Simulation summary

Ag5Cu3 (P2/m), -0.8% biaxial strain in the (001) plane / r2SCAN / mean atomic volume: 15 Å³/atom
Zr2ZnC (P63/mmc) / PET-MAD-S 1.6 (machine-learned potential) / heat of formation: -0.6 eV/atom
trigonal CoAg2CuIn2 (P3m1) / SOGGA / magnetic moment: 0.1 μ_B/atom
tetragonal K2CdCl2Br2 (I4/mmm) / HSE06 (remark: doubtful: it includes the strain energy of another functional's geometry) / heat of formation: -1.6 eV/atom
tetragonal Ru4FeAl3 (P4/mmm), under uniaxial strain of -2.25% in the [001] direction / PBEsol / mean transverse normal strain: 0.746 %
orthorhombic Na2SiSe3 (Cmc21) / SevenNet-0 (machine-learned potential) / heat of formation: -0.9 eV/atom
monoclinic GeCl2Br2 (C2/c) / r2SCAN+D3(BJ) / mean atomic volume: 32 Å³/atom
trigonal Sr3Al3Si2NbO14 (P321) / PBEsol / C33: 203.4 GPa / C44: 59.63 GPa / Poisson's ratio (Voigt–Reuss–Hill average): 0.284 / longitudinal wave velocity of the polycrystalline aggregate: 6.475 km/s / transverse acoustic velocity v_T in polycrystalline form: 3.558 km/s / Θ_D (elastic): 506.3 K
tetragonal K3NiO2 (P42/mnm), biaxially strained by -3% in the (110) plane / MGGAC (remark: doubtful: the average over energy may be far from the value at the Fermi level itself, and can even change the other way) / near-Fermi-level density of states (DOS, window half-width ≈ 0.4 eV): 0.244 states/eV per atom
hexagonal TaW4TiN6 (P-6m2) / PBEsol / calculated band gap: 0.0 eV
Hf4MgC2As (P-6m2) / rMS-RPBEl / near-Fermi-level density of states (DOS, window half-width ≈ 0.2 eV): 0.571 states/eV per atom
cubic Ta2MoOs (Fm-3m), biaxially strained by +4.5% in the (111) plane / PET-OMat-S (machine-learned potential) / E_strained − E_unstrained: 81.53 meV per atom / mean in-plane normal stress in the tension-positive convention: 17.31 GPa
NiAl4 (I4/m) / r2SCAN / mean atomic volume: 14 Å³/atom
NbVRu3Pb2 (R3m) / PET-OMAD-S (machine-learned potential) / heat of formation: 0.1 eV/atom
C8H10N2 (P21/c), at 6 GPa / G0W0+BSE / E_b^exc of the direct-exciton ground state: 1.582 eV / E_X (lowest bright state): 6.862 eV / refractive index n at 589 nm with electron-hole interaction: 1.752
cubic CaY2O4 (Fd-3m) / AM05 / heat of formation: -3.5 eV/atom